Simulation summary

HSE06 predicts that triclinic TeSe₃O (space group P1) (biaxially strained by +1% in the (010) plane) has a computed energy band gap of 2.1 eV.
PET-MAD-S 1.6 (machine-learned potential) gives tetragonal PtZnSi₄N₄ (space group P4₂/mcm) a V/N of 29 Å^3/atom.
HSEsol predicts that rhombohedral Hf₂TaC₂ (space group R3̄m) has a computed energy band gap of 0.0 eV.
PBEsol predicts that hexagonal LaPtSn (space group P6̄m2) has a computed energy band gap of 0.0 eV.
LDA+SOC predicts that cubic TaFeNiAl (space group F4̄3m) (constrained to the TaFeIrAl lattice) has a net magnetization of 0.0 Bohr magnetons per atom.
BEEF-vdW gives tetragonal Y₂ZnIn (space group I4/mmm) an electronic density of states near the Fermi level (within about 0.4 eV) of 0.711 states/eV per atom.
PBEsol predicts that orthorhombic VNb₂TaC₄ (space group Pmmm) has an E_f of -0.6 eV/atom.
ωB97X predicts that rhombohedral Sc₂ZnO₄ (space group R3m) has a computed Eg^dir of 9.699 eV.
r2SCAN gives Ni3Ga2Al (space group P4/mmm) an E_f of -0.5 eV/atom.
r2SCAN gives rhombohedral CdSn₂As₂ (space group R3̄m) (shear strain of +1.5% between the [112̄0] and [11̄00] directions) a ⟨dNN⟩ of 2.785 angstrom, a shortest Sn–neighbor distance in the first coordination shell of 2.759 angstrom and a maximum distance from Sn to its first-shell neighbors of 2.762 angstrom.
HSE06 predicts that orthorhombic Ta₇Al (space group Cmmm) has an E_f of -0.1 eV/atom.
r2SCAN predicts that hexagonal Sc₄SnN₂Se (space group P6̄m2) has a calculated density of 5.200 g cm⁻³, a ⟨dNN⟩ of 2.424 angstrom, a lattice parameter along the a axis of 3.359 angstrom, a unit-cell parameter c of 13.25 angstrom and a mean bond length between the N site and its 6 nearest neighbours of 2.268 angstrom.